[r²SCAN+U] Tm₂V₂O₇ (space group P2₁, monoclinic): compression modulus = 182 GPa
[r2SCAN] Zr₄Mo₃C₂N₂ (space group I4/mmm, tetragonal): compression modulus = 247 GPa
[r2SCAN] VMo6S8 (space group P1): compression modulus = 76 GPa
[r²SCAN+U] LiCuO2 (space group P21/c): compression modulus = 85 GPa
[r2SCAN] Sn3Ta7O20 (space group Cc): compression modulus = 134 GPa
[r²SCAN+rVV10] Na₃O(N₃) (space group P4/mbm, tetragonal): compression modulus = 37 GPa
[r2SCAN] BaYS2 (space group R-3m): compression modulus = 68 GPa
[r²SCAN+rVV10] Al₄PS₂Br₅ (space group Cmc2₁, orthorhombic): compression modulus = 15 GPa
[r2SCAN] Co4PtB3 (space group I4/mcm): compression modulus = 238 GPa
[r²SCAN+rVV10] SrTh₅Sb₃ (space group I4/mmm, tetragonal): compression modulus = 71 GPa
[r2SCAN] Sc3B5Sb (space group Cmcm): compression modulus = 81 GPa
[r²SCAN+rVV10] Ga₃AsS₃ (space group Cm, monoclinic): compression modulus = 55 GPa
[r2SCAN] MgScTe₂ (space group R3̄m, rhombohedral): compression modulus = 55 GPa
[r²SCAN+D4] Th2HfTe6 (space group R-3): compression modulus = 21 GPa
[r²SCAN+D4] LiCdSiO₃(OH) (space group P2₁, monoclinic): compression modulus = 79 GPa
[r2SCAN] Sr₅Rh₁₆O₃₂ (space group P2/m, monoclinic): compression modulus = 103 GPa
[r²SCAN+rVV10] HgAu7TcSb7F48 (space group P-1): compression modulus = 22 GPa
[r2SCAN] Cu₅CdV₂O₁₂ (space group Pn3̄, cubic): compression modulus = 208 GPa
[r2SCAN] GaCrSiO₅ (space group P1̄, triclinic): compression modulus = 170 GPa
[r2SCAN] Ti4Ge4BiSb3 (space group P4/nmm): compression modulus = 104 GPa
[LDA] La₂Os₃Rh (space group P6₃/mmc, hexagonal): compression modulus = 194 GPa
[r2SCAN] LiCa₂Mg₂AlN₄ (space group C2/m, monoclinic): compression modulus = 112 GPa
[r2SCAN] Rb₄Sc₁₄Se₁₄S₇ (space group C2/m, monoclinic): compression modulus = 47 GPa
[r²SCAN+U] KCoO₂ (space group P4/nmm, tetragonal): compression modulus = 76 GPa
[r2SCAN] Gd₃GeO₅N (space group Cmc2₁, orthorhombic): compression modulus = 141 GPa
[r²SCAN+rVV10] Ba₅In₂Ga₂Sn₄Br₂ (space group R3̄m, rhombohedral): compression modulus = 32 GPa
[r²SCAN+rVV10] Li₂Sn₄B₉N₉Se₈ (space group P3m1, trigonal): compression modulus = 69 GPa
[r2SCAN] La₃Ga₁₄Pb₂ (space group I4/mmm, tetragonal): compression modulus = 45 GPa
[r2SCAN] Tl2OsO5 (space group P21/c): compression modulus = 16 GPa
[r²SCAN+rVV10] Li₂ZnGeSe₂S₂ (space group C2, monoclinic): compression modulus = 44 GPa
[r²SCAN+rVV10] NaLiBi₂Te₂Se₂ (space group R3̄m, rhombohedral): compression modulus = 37 GPa
[r2SCAN] NiPt₃Si₄ (space group Pm, monoclinic): compression modulus = 188 GPa